{"compound": "C interstitial at the asymmetric Σ27 (1 -4 1)/(-11 -4 5) grain boundary in bcc Mo (θ = 35.4°)", "system": "ML-potential energy ranking 36 of 67 (1 = lowest energy), solute loading 0.79 atoms per nm²", "method": "PBEsol", "remark": "not checked against measurements", "ΔE_seg (reference: solute at its most stable site in bulk Mo, negative = favourable) [eV]": -1.03}